{"compound": "Hg-1223 (Cu₃Ca₂Ba₂HgO₈)", "system": "-1.5% biaxial strain in the (100) plane", "method": "PBEsol", "electronic DOS in a window of about ±0.4 eV centered on the Fermi energy [states/eV per atom]": 0.167, "energy relative to the unstrained structure [meV atom⁻¹]": 3.886, "average of the two in-plane principal stresses (tension taken as positive) [GPa]": -2.648}
{"compound": "NiPt₈Fe₇", "space_group": "Cmmm", "system": "-2% biaxial strain in the (001) plane", "method": "PBEsol", "electronic DOS in a window of about ±0.4 eV centered on the Fermi energy [states/eV per atom]": 0.896, "DOS spin polarization near E_F [%]": -29.21, "largest local magnetic moment (spin contribution) [μB]": 2.860, "energy relative to the unstrained structure [meV atom⁻¹]": 16.90, "average of the two in-plane principal stresses (tension taken as positive) [GPa]": -10.03}